First-principles data

Σ = 5 (210) symmetric tilt boundary about [001] in fcc aluminum decorated with substitutional cadmium, boundary area 0.18 nm² per cadmium atom, laterally clamped tension normal to the boundary at 0 K, bicrystal with 32 sites, least width 4.0 Å, boundary spacing 15 Å, clean bicrystal length as gauge length, tension counted positive by PBEsol -> normal stress under 18% tensile strain 8.7 GPa
amorphous In-Ga-Zn oxide (In:Ga:Zn = 3:1:1), In atom (bonded to 6 O and 1 H; to 7 O without the defect; 2.17 Å from the defect) at interstitial H (charge -1; as H on metal; nearest metals In at 1.8 Å, In at 2.2 Å, Ga at 2.6 Å, In at 2.8 Å and In at 3.4 Å) by r2SCAN (remark: such values missed their lab check, which had only other elements; a learned potential made the glass; usually not the lowest form at this charge; includes a lasting rearrangement of the glass) -> ¹¹⁵In NMR quadrupolar coupling parameter C_Q -317 MHz, asymmetry parameter of the nuclear quadrupole interaction 0.45
decomposition of surface-bound CH3NC(CH3)NC to surface-bound CH2NC(CH3)NC and hydrogen adatom on Ru(0001) by r2SCAN+rVV10//rev-vdW-DF2 (remark: the same calculation in rev-vdW-DF2 missed its lab check) -> ETS − EIS, with the adsorbed reactant as initial state 0.43 eV
non-crystalline TiO2 with 4.1 surface OH groups per square nanometer, reaction O-H* + MoO2(acac)2 → O-MoO2(acac)* + Hacac (MoO2(acac)2 = bis(acetylacetonato)dioxomolybdenum), 1.46 nm² surface unit cell, gas-phase pressure of 10 Pa by transition-state theory on rev-vdW-DF2//r2SCAN+rVV10 (remark: this method missed its lab check on sticking probabilities; a lower path may exist; a lower, reacted state exists; one patch of a glass that a learned potential made; the saddle may be that of another motion; with estimated vibrations) -> Arrhenius activation energy referenced to the adsorbed state at 250 °C 0.82 eV, common logarithm of the forward reaction rate coefficient (per second, from the adsorbed state) at 250 °C 5.1, log10 of the back-reaction rate constant in s⁻¹ at 250 °C 5.9, log10 of the fraction of impinging molecules that react at 250 °C -1.9
the aqueous cleavage of the Si-N bond of Si(OH)3-NHSiF3 (a cluster model of silicon nitride) by H3PO4, 3 further explicit waters, etchant at 1 mol/L, associative path by PBE0-D3(BJ)/SMD//B3LYP-D4 (remark: this method missed its lab check; ωB97M-V's Si-N barriers are far below those from measured etch rates) -> free energy of activation ΔG_act (25 °C, max. rise from reactants or any prior minimum) 61.7 kJ mol⁻¹, log10 of the reaction rate per bond in 1/s from the Eyring equation at 25 °C with 1 M etchant 2.0
W(110), with half a layer of O in threefold hollows (2×1), reaction aniline → NHPh* + H* (by N-H scission, on the surface's metal atoms), 1.13 nm² cell, gas at 10 Pa by transition-state theory on rev-vdW-DF2//r2SCAN+rVV10 (remark: this method missed its lab check on sticking probabilities; with estimated vibrations) -> Arrhenius activation energy referenced to the adsorbed state at 250 °C 0.92 eV, common logarithm of the forward reaction rate coefficient (per second, from the adsorbed state) at 250 °C 4.0, log10 of the back-reaction rate constant in s⁻¹ at 250 °C -1.0, log10 of the fraction of impinging molecules that react at 250 °C -3.9
the Σ3 (110)/(114)[1-10] asymmetric tilt grain boundary in rock-salt MgO by r2SCAN -> minimum Mg-Mg distance 2.54 Å, minimum Mg-O distance 1.86 Å, minimum O-O distance 2.80 Å
2H-molybdenum disulfide (P63/mmc), Ni_{i} center by r2SCAN+rVV10 with HSE06 band edges (remark: a lower state may be missing) -> E_ZPL (electron capture, initial charge +1) 1.29 eV, relaxation energy E_rel (electron capture, initial charge +1) 0.03 eV, free-to-bound emission linewidth at 300 K (electron capture in charge state +1) 0.09 eV
clean TiC(100), reaction MoCl5 → MoCl4* + Cl*, 1.21 nm² surface unit cell, gas-phase pressure of 10 Pa by transition-state theory on r2SCAN+rVV10 (remark: this method missed its lab check on sticking probabilities; the product can fall back, so it assumes a further step that takes 1 s) -> log10 of the net rate per site in s⁻¹ at 150 °C, for this reaction in the absence of competing ones 0.5, log10 of the net rate per site in s⁻¹ at 250 °C, for this reaction in the absence of competing ones 2.6, log10 of the net rate per site in s⁻¹ at 350 °C, for this reaction in the absence of competing ones 2.5, log10 of the net rate per site in s⁻¹ at 450 °C, for this reaction in the absence of competing ones 2.2
clean Si(001)-(2×1) surface, reaction As4(g) → As4* (adsorption of a growth species), slab model with a 2.36 nm² lateral cell by rev-vdW-DF2//r2SCAN+rVV10 (remark: not checked against measurements) -> adsorption energy E_ads (negative if bound) -1.31 eV
gas-phase reaction Ir(allyl)(chd) → Ir(allyl) + chd, chd: 1,3-cyclohexadiene by CCSD(T)//PBE0-D3(BJ) (remark: not checked against measurements) -> bond dissociation enthalpy, ΔH_298 313.6 kJ mol⁻¹
gaseous TiCl2(NH3), name: amminedichlorotitanium by ωB97M-V//ωB97X-D3(BJ) (remark: the singlet is spin-contaminated, so the true gap is probably about twice this) -> singlet–triplet splitting ΔEST (singlet minus triplet, no ZPE) 0.33 eV
the aqueous cleavage of the Si-O bond of SiF3-OSi(OH)3 (a cluster model of SiO2) by H3PO4 with H3O⁺, 3 further explicit waters, etchant at 1 mol/L, its parts already together, associative path by B3LYP-D4/C-PCM (remark: this method missed its lab check) -> G(top) − G(bottom) at 25 °C for the two points that set the ωB97M-V barrier 42.3 kJ mol⁻¹
4H-SiC (P63mc), Mg on Si's site, 4H polytype, charge -2, C3v symmetry, local vibrational mode: the 4th highest of 4, mostly of atoms other than the defect's Mg, in a phonon gap by r2SCAN (remark: its lab check passed, but had no case like this) -> harmonic wavenumber shift Δν̃ of the ²⁶Mg-labelled defect relative to the ²⁴Mg defect -1.7 1/cm, harmonic wavenumber shift on replacing ¹²C with ¹³C at a neighboring site 2.09 Å from the defect Mg atom -12.5 1/cm
atomic I on Si-terminated IrSi(011) (axes b < a < c) by rev-vdW-DF2 -> shortest I–Si bond length between adsorbate and surface 2.49 Å
alpha-quartz SiO2 (P3221), Mg on Si's site next to Sn on Si's site, charge -2, atom: Sn with 4 O at 1.87 to 1.96 Å, part of the defect by r2SCAN ΔSCF (remark: such values missed their lab check, which had only other elements) -> Sn 3d binding energy minus that of tin substituting for silicon in charge state 0 -2.39 eV, initial-state component of the Sn 3d XPS chemical shift, referenced to tin substituting for silicon in the 0 charge state -2.33 eV, Sn 3d XPS shift due to final-state effects (referenced to tin substituting for silicon in the 0 charge state) -0.06 eV
unmodified copper (111), ordered monolayer of the sulfonic acid C10H5F17O3S (R-SO3H → RSO3* + ½ H2, R = 1H,1H,2H,2H-perfluorodecyl), 3.04 × 10¹⁴ molecules/cm², 1 per cell by BEEF-vdW on rev-vdW-DF2 geometries (remark: not checked against measurements) -> reaction energy per molecule relative to the uncoated surface and gas-phase molecules (negative = favorable) -1.53 eV, work function of the bare surface 4.98 eV
cubic LiPdGa2 (Fm-3m), r²SCAN geometry by PBEsol -> ballistic conductance per unit area across the (001) plane 0.668 ×10¹⁵ S/m², ballistic conductance per unit area across the (110) plane 0.676 ×10¹⁵ S/m², ballistic conductance per unit area across the (111) plane 0.700 ×10¹⁵ S/m²
F⁻ attack on a Ge(SiH3)(OH)2-SiH3 cluster representing SiGe with Ge–Si bond rupture in aqueous medium, 6 additional explicit water molecules, 1 M etchant, direct pathway without adduct formation by ωB97M-V/SMD//B3LYP-D4 (remark: this method missed its lab check) -> ΔG(separated reactants → reactant complex) at 25 °C 3.2 kJ mol⁻¹, free energy of TS1 (forming Ge-F, breaking Ge-Si) relative to isolated reactants at 25 °C 119.8 kJ mol⁻¹, Gibbs free energy of the intermediate (bond cleaved, new group on the central atom) relative to the separated reactants at 25 °C 107.1 kJ mol⁻¹, TS2 free energy referenced to the free reactants (H-transfer step, T = 25 °C) 109.9 kJ mol⁻¹, Gibbs energy ΔG of the post-reactive complex relative to the reactants at infinite separation (25 °C) 12.5 kJ mol⁻¹
rutile TiO2 with 1 Ge for Ti in 8 formula units, (001) film at -2% biaxial strain, space group C2/m by PBEsol (remark: not checked against measurements) -> calculated band gap 1.87 eV
wurtzite GaN with Ca on 16.7% of the cation sites and Ge on 16.7% of the cation sites, stress-free, one quasi-random Ga32Ca8Ge8N48 cell by r2SCAN+rVV10 -> N effective coordination number 3.5, average bond length of N 1.947 Å
fluorite ceria, Mo_{Ce} center by DD-RSH-CAM (remark: less sure for a partly filled d or f shell; r2SCAN misplaces the host's 4f levels) -> (2+/0) charge transition level above the VBM 3.47 eV, (2+/0) charge transition level below the CBM 1.67 eV
wurtzite Al0.75Sc0.25N with La on 16.7% of the cation sites, (0001) film at -2% biaxial strain, one quasi-random Al28Sc12La8N48 cell, single domain by r2SCAN+rVV10 (remark: this method missed its lab check) -> clamped-film piezoelectric coefficient d33,f along the film normal 5.75 pm/V
bare Mo(110) slab, reaction Mo(PhEt)2 → C16H19Mo* + H* (by C-H scission; Mo(PhEt)2 = bis(ethylbenzene)molybdenum) at a full inhibitor layer of 3-hexyne (bound by hexyne → C6H9* + ½ H2; 3.3 per nm²), less one molecule per cell,, 1.54 nm² surface unit cell, gas-phase pressure of 10 Pa by transition-state theory on r2SCAN+rVV10 (remark: not checked against measurements; with estimated vibrations) -> Arrhenius activation energy referenced to the adsorbed state at 250 °C 0.45 eV, log10 of the first-order pre-exponential factor for reaction of the adsorbed species in s⁻¹ at 250 °C 12.5, common logarithm of the forward reaction rate coefficient (per second, from the adsorbed state) at 250 °C 8.1, log10 of the back-reaction rate constant in s⁻¹ at 250 °C 1.4
clean TiN(100), reaction Ru(dmbd)(CO)3 → Ru(dmbd)(CO)2* + CO* (Ru(dmbd)(CO)3 = tricarbonyl(2,3-dimethylbutadiene)ruthenium) at a full inhibitor layer of acetylacetone (enol) (bound by Hacac → C5H7O2* + ½ H2; 3.4 per nm²), less one molecule per cell,, 1.78 nm² surface unit cell, gas-phase pressure of 10 Pa by transition-state theory on rev-vdW-DF2//r2SCAN+rVV10 (remark: not checked against measurements; its electronic state is in doubt; the product can fall back, so it assumes a further step that takes 1 s; with estimated vibrations) -> log10 of the net rate per site in s⁻¹ at 150 °C, for this reaction in the absence of competing ones -16.8, log10 of the net rate per site in s⁻¹ at 250 °C, for this reaction in the absence of competing ones -16.5, log10 of the net rate per site in s⁻¹ at 350 °C, for this reaction in the absence of competing ones -16.5
amorphous In-Ga-Zn oxide (In:Ga:Zn = 2:1:1), O atom (neighbours Zn at 1.95 Å (which has 4 O), In at 2.22 Å (5 O), In at 2.22 Å (6 O), Zn at 2.34 Å (5 O)), defect-free, quenched sample 4, 1 eV broadening, energy scale calibrated to ZnO's measured peak by r2SCAN with half a core hole (remark: not checked against measurements; a learned potential made the glass) -> oxygen K-edge photoabsorption cross section at peak 1 of 2 1.15 Mb, oxygen K-edge photoabsorption cross section at peak 2 of 2 1.11 Mb
amorphous oxide with a metal composition of In:Ga:Zn = 2:3:1, O atom (neighbours Ga at 1.84 Å (which has 4 O), Zn at 1.99 Å (5 O), In at 2.11 Å (5 O); 2.63 Å from the defect) at interstitial H (charge 0; as H on metal; nearest metals Zn at 1.9 Å, Zn at 1.9 Å, In at 2.8 Å, In at 3.0 Å and Ga at 3.2 Å) by r2SCAN (remark: a learned potential made the glass; this form is never the stable one in HSE06) -> local s spin magnetization inside the PAW sphere 0.002 electrons, p contribution to the atom's net spin in its projector augmented-wave (PAW) sphere 0.063 electrons
corundum (alumina), Ni_{i} center, minimum-energy configuration at every charge state by DD-r2SCAN (remark: the supercell may bias an open shell's anisotropy; not checked against measurements) -> formation energy shift per percent of tensile biaxial (001) strain, q = +2, at EF = EV 31 meV/%, slope of defect formation energy vs. tensile strain, uniaxial stress along [100], charge +2, Fermi level at the valence band edge 11 meV/%
adsorbate layer of CHC on Si-terminated C54-type TiSi2(111), slab area 1.36 × 10⁻¹⁴ cm² per cell by rev-vdW-DF2 (remark: the surface itself rearranges) -> work function for an areal density of 4.4 adsorbates per nm² 4.23 eV, mean net charge per adsorbate from Bader analysis, coverage 4.4 per nm² -2.26 e, work function for an areal density of 5.9 adsorbates per nm² 4.08 eV, mean net charge per adsorbate from Bader analysis, coverage 5.9 per nm² -2.19 e, work function for an areal density of 7.3 adsorbates per nm² 3.96 eV, mean net charge per adsorbate from Bader analysis, coverage 7.3 per nm² -2.25 e
non-crystalline SiCN hydrogenated to 39 at.% H (cell formula Si36N22C28H54), one Ne atom, single-cell bottleneck, center-to-nearest-atom distance 2.17 Å in the pristine glass, closest approach 2.28 Å between Ne and H by r2SCAN+rVV10 (remark: not checked against measurements; the glass is a bond-switching model) -> gas permeation barrier, taken as the maximum insertion energy along the easiest path through the glass with respect to the free gas 0.00 eV, migration barrier from the lowest-energy site to the highest saddle point on the most favorable path through the glass 0.12 eV, zero-point energy correction to the permeation barrier 0.01 eV
wurtzite Al0.67Sc0.33N co-doped with Mg (4.17% of cation sites) and Hf (4.17% of cation sites), zero external stress, random alloy modelled by one Al28Sc16Hf2Mg2N48 SQS by r2SCAN+rVV10 -> mean in-plane Born effective charge of Mg (plane normal to c) 1.85 e, mean Z*33 of Mg (3 ∥ c) 1.93 e, mean in-plane Born effective charge of N (plane normal to c) -2.77 e, mean Z*33 of N (3 ∥ c) -2.96 e
gaseous ZnCl2(SMe2), name: dichloro(dimethyl sulfide)zinc by binary-encounter-Bethe (BEB) theory on Hartree-Fock orbitals with an ωB97M-V threshold (remark: not checked against measurements) -> total electron impact ionisation cross-section at 70 eV 17.6 Å², total electron impact ionisation cross-section at 100 eV 17.1 Å², total electron impact ionisation cross-section at 200 eV 13.6 Å², total electron impact ionisation cross-section at 500 eV 8.18 Å², total electron impact ionisation cross-section at 1000 eV 5.04 Å²